When the gas-phase reaction PbH2 → PbH + H is calculated with PBE0-D3(BJ), the d(Pb-H) to the leaving ligand in the reactant is 1.840 Å, the total WMBO to the leaving ligand is 0.97, the relaxed bond stiffness (inverse compliance) of the bond being cleaved is 156 N/m, the net Bader charge on the leaving group in the reactant is -0.37 e and the electronic dissociation energy with fragments kept at their geometries in the reactant is 251 kJ/mol.